Simulation summary

reaction Mo((CH3)3CN)2(N(CH3)2)2* → Mo((CH3)3CN)2(N(CH3)2)* + N(CH3)2* on Mo(110) precovered with 3.4 N(CH3)2 per nm², 1.75 nm² surface supercell / harmonic transition-state theory on RPBE//rev-vdW-DF2 (remark: may be too fast, as any rise to the separated fragments isn't counted) / log10 of the reactive sticking coefficient at 300 °C, neglecting site blocking by the layer -67.8